First-principles data

H interstitial in amorphous In-W-Zn-O (In:W:Zn = 3:1:2), N = 155 atoms, sample 4 by DD-PBE0 + transition-state theory with r²SCAN prefactors (remark: a learned potential made the glass; the activation energy is too high, to judge by measurements on In-Ga-Zn oxides) => activation energy of the defect's diffusivity (charge +1, 100 to 400 °C) 1.49 eV, log10 of the diffusivity's Arrhenius prefactor in cm²/s (charge +1, 100 to 400 °C) -2.3
O vacancy in low-density a-InGaZnO4 (density 4.75 g/cm³), N = 168 atoms, sample 8 by DD-PBE0 + transition-state theory with r²SCAN prefactors (remark: a learned potential made the glass; not checked against measurements; corrected for the glass's own relaxation; a lower path may be missing) => activation energy of the defect's diffusivity (charge +2, 100 to 400 °C) 1.44 eV, log10 of the diffusivity's Arrhenius prefactor in cm²/s (charge +2, 100 to 400 °C) -2.7
H interstitial in amorphous SnO2, N = 156 atoms, sample 6 by r²SCAN + transition-state theory (remark: a learned potential made the glass; the activation energy is too high, to judge by measurements on In-Ga-Zn oxides) => activation energy of the defect's diffusivity (charge +1, 100 to 400 °C) 1.32 eV, log10 of the diffusivity's Arrhenius prefactor in cm²/s (charge +1, 100 to 400 °C) -1.6
interstitial hydrogen in amorphous indium hafnium oxide (In:Hf = 5:1), N = 155 atoms, sample 6 by DD-PBE0 + transition-state theory with r²SCAN prefactors (remark: a learned potential made the glass; the activation energy is too high, to judge by measurements on In-Ga-Zn oxides) => activation energy of the defect's diffusivity (charge +1, 100 to 400 °C) 1.65 eV, log10 of the diffusivity's Arrhenius prefactor in cm²/s (charge +1, 100 to 400 °C) 0.2